Crystal; Space group; Functional; Result
AgZn6In; Pmm2; r2SCAN meta-GGA; "unscreened plasma energy of free electrons 7.83 eV; least unscreened plasma energy over polarisations 6.99 eV; lowest plasmon 11.67 eV; plasmonic quality −ε1/ε2 at 633 nm 0.97; sunlight absorbed by an opaque piece 18 %; daylight through a 10 nm film 9 %"
Ba3Zn2Ge4; C2/m; r2SCAN meta-GGA; "unscreened plasma energy of free electrons 2.00 eV; least unscreened plasma energy over polarisations 1.05 eV; lowest plasmon 11.07 eV; sunlight absorbed by an opaque piece 57 %; daylight through a 10 nm film 29 %; width of hyperbolic range 0.08 eV"
hexagonal CaMg₆Zn₆; P6/mmm; r2SCAN meta-GGA; "unscreened plasma energy of free electrons 5.29 eV; least unscreened plasma energy over polarisations 4.91 eV; lowest plasmon 11.48 eV; plasmonic quality −ε1/ε2 at 633 nm 1.0; sunlight absorbed by an opaque piece 21 %; daylight through a 10 nm film 15 %"
monoclinic CaCuGe₃; P2/m; r2SCAN meta-GGA; "unscreened plasma energy of free electrons 3.93 eV; least unscreened plasma energy over polarisations 2.19 eV; lowest plasmon 15.11 eV; sunlight absorbed by an opaque piece 43 %; daylight through a 10 nm film 23 %; width of hyperbolic range 0.00 eV"